When HCO adsorbed on the (111) face of iridium already covered with 1.9 cyclopentadienyl ligands per square nanometer (1.61 nm² surface supercell) is calculated with rev-vdW-DF2 (remark: the layer has a lower arrangement that the search missed), the nearest surface Ir distance from adsorbate C is 1.94 Å, the nearest surface Ir distance from adsorbate O is 2.20 Å, the length of the C–H bond in the adsorbed state is 1.11 Å and the length of the C–O bond in the adsorbed state is 1.27 Å.